Computed values

According to HSE06 on r2SCAN geometries, an O atom (bonded to 1 In and 2 Ga; 2.95 Å from the defect) at interstitial H (charge -1; as a hydroxyl; nearest metals Zn at 2.6 Å, Zn at 2.6 Å, Ga at 2.6 Å, Ga at 2.6 Å and In at 2.9 Å) in amorphous In-Ga-Zn oxide (In:Ga:Zn = 1:1:2) (remark: such values missed their lab check; a learned potential made the glass; metals trap two of the electrons, and in HSE06 such forms are almost never as stable as charge +1; includes a lasting rearrangement of the glass) has a ¹⁷O quadrupole coupling constant (C_Q) of 5.43 MHz. According to HSE06 on r2SCAN geometries, an O atom (bonded to 3 In and 1 Zn; 3.45 Å from the defect) at an O vacancy holding one H (charge +1; as H on metal; the missing O was bonded to 4 In; nearest metals In at 2.1 Å, In at 2.2 Å, In at 2.8 Å, Zn at 3.2 Å and In at 3.2 Å) in amorphous In-Zn oxide (In:Zn = 1:1) (remark: such values missed their lab check; a learned potential made the glass; includes a lasting rearrangement of the glass) has a ¹⁷O quadrupole coupling constant (C_Q) of 4.21 MHz. At the HSE06 on r2SCAN geometries level, an O atom (bonded to 2 Ga and 1 Zn; 3.46 Å from the defect) at an O vacancy (charge 0; the missing O was bonded to 2 In, 1 Ga and 1 Zn; nearest metals Ga at 1.6 Å, Zn at 1.7 Å, In at 2.5 Å, In at 3.2 Å and Ga at 3.8 Å) in amorphous InGaZnO4 of low density (5.24 g/cm³) (remark: such values missed their lab check; a learned potential made the glass) shows a ¹⁷O quadrupole coupling constant (C_Q) of 4.96 MHz. According to HSE06 on r2SCAN geometries, an O atom (bonded to 4 In; 3.80 Å from the defect) at interstitial H (charge -1; as H on metal; nearest metals In at 2.0 Å, In at 2.0 Å, In at 2.6 Å, In at 2.8 Å and In at 3.4 Å) in In2O3 in the amorphous phase (remark: such values missed their lab check; a learned potential made the glass; usually not the lowest form at this charge) has a ¹⁷O quadrupole coupling constant (C_Q) of 2.98 MHz. According to HSE06 on r2SCAN geometries, an O atom (bonded to 1 In and 4 Zn; 3.90 Å from the defect) at interstitial H (charge +1; as a hydroxyl; nearest metals Zn at 2.3 Å, Zn at 2.4 Å, Zn at 2.4 Å, Zn at 2.6 Å and Zn at 2.6 Å) in a-In-Zn-O (cation ratio In:Zn = 1:3) (remark: such values missed their lab check; a learned potential made the glass) has a ¹⁷O quadrupole coupling constant (C_Q) of -2.18 MHz. According to r2SCAN, an O atom (bonded to 1 In and 2 Ga; 3.53 Å from the defect) at an O vacancy (charge +2; the missing O was bonded to 2 In, 1 Ga and 1 Zn; nearest metals Zn at 2.5 Å, In at 2.8 Å, Ga at 2.8 Å, In at 3.3 Å and In at 3.5 Å) in amorphous 3:2:1 indium-gallium-zinc oxide (remark: such values missed their lab check; a learned potential made the glass; includes a lasting rearrangement of the glass) has a ¹⁷O quadrupole coupling constant (C_Q) of 5.25 MHz and a quadrupolar asymmetry of 0.16. According to r2SCAN, an O atom (bonded to 2 In and 1 Ga; 3.74 Å from the defect) at interstitial H (charge -1; as a hydroxyl; nearest metals Ga at 2.3 Å, Zn at 2.5 Å, In at 2.7 Å, In at 2.8 Å and Zn at 2.8 Å) in amorphous In-Ga-Zn oxide (In:Ga:Zn = 2:1:1) (remark: such values missed their lab check; a learned potential made the glass; it may ionize in a larger cell; metals trap two of the electrons, and in HSE06 such forms are almost never as stable as charge +1; includes a lasting rearrangement of the glass) has a ¹⁷O quadrupole coupling constant (C_Q) of 4.26 MHz and a quadrupolar asymmetry of 0.42. According to r2SCAN, an O atom (bonded to 3 In at 2.04 to 2.10 Å) (the lower in coupling of 2 such) in amorphous 10:1:1 indium-gallium-zinc oxide (sample 4, generated by quenching, no defect introduced) (remark: such values missed their lab check; a learned potential made the glass) has a ¹⁷O quadrupole coupling constant (C_Q) of 4.52 MHz and a quadrupolar asymmetry of 0.31. According to HSE06 on r2SCAN geometries, an O atom (bonded to 2 Ga and 1 Zn; 3.69 Å from the defect) at interstitial H (charge +1; as a hydroxyl; nearest metals Ga at 2.5 Å, Ga at 2.5 Å, Zn at 2.6 Å, Zn at 2.9 Å and Ga at 3.1 Å) in a-Ga-Zn-O (cation ratio Ga:Zn = 5:1) (remark: such values missed their lab check; a learned potential made the glass) has a ¹⁷O quadrupole coupling constant (C_Q) of 5.84 MHz. At the r2SCAN level, an O atom (bonded to 4 In; 2.76 Å from the defect) at interstitial H (charge -1; as H on metal; nearest metals In at 1.9 Å, In at 2.1 Å, In at 2.9 Å, In at 3.2 Å and In at 3.7 Å) in amorphous 3:1:1 indium-gallium-zinc oxide (remark: such values missed their lab check; a learned potential made the glass; usually not the lowest form at this charge; includes a lasting rearrangement of the glass) shows a ¹⁷O quadrupole coupling constant (C_Q) of -2.03 MHz and a quadrupolar asymmetry of 0.69. At the r2SCAN level, an O atom (bonded to 2 In and 2 Zn at 1.95 to 2.44 Å) in amorphous 3:1:2 indium-gallium-zinc oxide (sample 3, generated by quenching, no defect introduced) (remark: such values missed their lab check; a learned potential made the glass) shows a ¹⁷O quadrupole coupling constant (C_Q) of 2.82 MHz and a quadrupolar asymmetry of 0.61. At the r2SCAN level, an O atom (bonded to 2 In and 2 Zn; 3.24 Å from the defect) at an O vacancy holding one H (charge +1; as H on metal; the missing O was bonded to 1 In, 2 Ga and 1 Zn; nearest metals Ga at 1.8 Å, Zn at 2.0 Å, Ga at 2.3 Å, In at 2.6 Å and In at 3.3 Å) in amorphous 2:1:3 indium-gallium-zinc oxide (remark: such values missed their lab check; a learned potential made the glass) shows a ¹⁷O quadrupole coupling constant (C_Q) of -1.83 MHz and a quadrupolar asymmetry of 0.30. At the HSE06 on r2SCAN geometries level, an O atom (bonded to 3 In at 2.06 to 2.17 Å) in a-In-Ga-O (cation ratio In:Ga = 2:1) (sample 2, generated by quenching, no defect introduced) (remark: such values missed their lab check; a learned potential made the glass) shows a ¹⁷O quadrupole coupling constant (C_Q) of 4.52 MHz. According to HSE06 on r2SCAN geometries, an O atom (bonded to 2 In, 1 Ga and 1 Zn; 2.81 Å from the defect) at interstitial H (charge -1; as H on metal; nearest metals Zn at 1.7 Å, In at 1.8 Å, In at 2.7 Å, Zn at 3.3 Å and In at 3.4 Å) in amorphous 1:3:6 indium-gallium-zinc oxide (remark: such values missed their lab check; a learned potential made the glass; usually not the lowest form at this charge) has a ¹⁷O quadrupole coupling constant (C_Q) of -2.11 MHz. At the LAK on r2SCAN geometries level, an O atom (bonded to 1 In and 3 Zn at 1.92 to 2.16 Å) in a-In-Zn-O (cation ratio In:Zn = 1:5) (sample 2, generated by quenching, no defect introduced) (remark: such values missed their lab check; a learned potential made the glass) shows a ¹⁷O quadrupole coupling constant (C_Q) of 2.43 MHz. At the LAK on r2SCAN geometries level, an O atom (bonded to 1 In and 3 Zn; 3.03 Å from the defect) at an O vacancy holding one H (charge -1; as H on metal; the missing O was bonded to 2 In and 2 Zn; nearest metals Zn at 2.0 Å, Zn at 2.1 Å, In at 2.1 Å, In at 2.3 Å and In at 3.7 Å) in amorphous In-Ga-Zn oxide (In:Ga:Zn = 5:1:6) (remark: such values missed their lab check; a learned potential made the glass; metals trap two of the electrons, and in HSE06 such forms are almost never as stable as charge +1; includes a lasting rearrangement of the glass) shows a ¹⁷O quadrupole coupling constant (C_Q) of 1.52 MHz. According to HSE06 on r2SCAN geometries, an O atom (bonded to 1 In, 2 Ga and 1 Zn at 1.90 to 2.33 Å) in amorphous 4:1:1 indium-gallium-zinc oxide (sample 2, generated by quenching, no defect introduced) (remark: such values missed their lab check; a learned potential made the glass) has a ¹⁷O quadrupole coupling constant (C_Q) of 3.78 MHz. At the HSE06 on r2SCAN geometries level, an O atom (bonded to 3 In and 1 Ga; 2.73 Å from the defect) at an O vacancy holding one H (charge +1; as H on metal; the missing O was bonded to 2 In and 1 Ga; nearest metals Ga at 1.7 Å, In at 2.2 Å, In at 2.3 Å, Zn at 2.7 Å and Zn at 3.5 Å) in amorphous 4:2:3 indium-gallium-zinc oxide (remark: such values missed their lab check; a learned potential made the glass) shows a ¹⁷O quadrupole coupling constant (C_Q) of -2.31 MHz. At the LAK on r2SCAN geometries level, an O atom (bonded to 2 In and 2 Zn; 3.13 Å from the defect) at interstitial H (charge -1; as a hydroxyl; nearest metals Zn at 2.4 Å, In at 2.6 Å, In at 2.7 Å, In at 2.7 Å and In at 2.8 Å) in amorphous 5:1:3 indium-gallium-zinc oxide (remark: such values missed their lab check; a learned potential made the glass; it may ionize in a larger cell; metals trap two of the electrons, and in HSE06 such forms are almost never as stable as charge +1) shows a ¹⁷O quadrupole coupling constant (C_Q) of -2.38 MHz. At the HSE06 on r2SCAN geometries level, an O atom (bonded to 4 In at 2.12 to 2.45 Å) in amorphous 2:3:1 indium-gallium-zinc oxide (sample 2, generated by quenching, no defect introduced) (remark: such values missed their lab check; a learned potential made the glass) shows a ¹⁷O quadrupole coupling constant (C_Q) of 3.04 MHz. At the r2SCAN level, an O atom (bonded to 1 In, 1 Ga and 1 Zn; 2.93 Å from the defect) at an O vacancy holding two H (charge +2; as one H on metal and a hydroxyl; the missing O was bonded to 1 In, 2 Ga and 1 Zn; nearest metals Ga at 1.7 Å, Ga at 2.2 Å, In at 2.4 Å, Zn at 2.5 Å and Zn at 3.6 Å) in amorphous In-Ga-Zn oxide (In:Ga:Zn = 1:2:1) (remark: such values missed their lab check; a learned potential made the glass) shows a ¹⁷O quadrupole coupling constant (C_Q) of 4.78 MHz and a quadrupolar asymmetry of 0.70. At the LAK on r2SCAN geometries level, an O atom (bonded to 2 Ga and 1 Zn; 2.88 Å from the defect) at an O vacancy holding one H (charge +1; as H on metal; the missing O was bonded to 2 Ga and 2 Zn; nearest metals Ga at 1.8 Å, Zn at 2.1 Å, Ga at 2.4 Å, Zn at 2.6 Å and Ga at 3.4 Å) in a-Ga-Zn-O (cation ratio Ga:Zn = 2:1) (remark: such values missed their lab check; a learned potential made the glass) shows a ¹⁷O quadrupole coupling constant (C_Q) of 5.48 MHz. According to LAK on r2SCAN geometries, an O atom (bonded to 3 Ga; 2.74 Å from the defect) at an O vacancy (charge 0; the missing O was bonded to 2 In and 2 Ga; nearest metals Ga at 1.5 Å, In at 1.9 Å, In at 2.3 Å, Ga at 2.5 Å and Ga at 3.4 Å) in a-In-Ga-O (cation ratio In:Ga = 1:2) (remark: such values missed their lab check; a learned potential made the glass) has a ¹⁷O quadrupole coupling constant (C_Q) of 4.32 MHz. According to r2SCAN, an O atom (bonded to 1 In and 2 Ga; 3.97 Å from the defect) at interstitial H (charge +1; as a hydroxyl; nearest metals Ga at 2.4 Å, Zn at 2.6 Å, In at 2.6 Å, Ga at 2.7 Å and Zn at 2.9 Å) in amorphous 1:3:2 indium-gallium-zinc oxide (remark: such values missed their lab check; a learned potential made the glass) has a ¹⁷O quadrupole coupling constant (C_Q) of 4.61 MHz and a quadrupolar asymmetry of 0.26.